crystal; symmetry; case; theory; band-edge margin for hydrogen production at pH 7 with the HSE06 hybrid functional [eV]; VBM offset below the O₂/H₂O redox level at pH 7 (HSE06) [eV]; limiting driving force for water splitting at pH 7 (HSE06) [eV]
tetragonal La4Ti3O9S3(001) slab; P4/nmm; against: water; band alignment (HSE06, as a correction to r²SCAN); -0.42; 1.27; -0.42
Cs2NiO2; I4/mmm; (001) surface, against: water; band alignment (HSE06, as a correction to r²SCAN); 4.02; -1.04; -1.04